Computed values

r2SCAN meta-GGA predicts that B on Si's site in 4H-SiC in P63mc (on the 2b site with 4 C neighbours at a mean 1.89 Å) has a d<sub>min</sub>(B–C), q = 0 of 1.66 angstrom and a displacement of B from the lattice site in charge state 0 of 0.30 angstrom.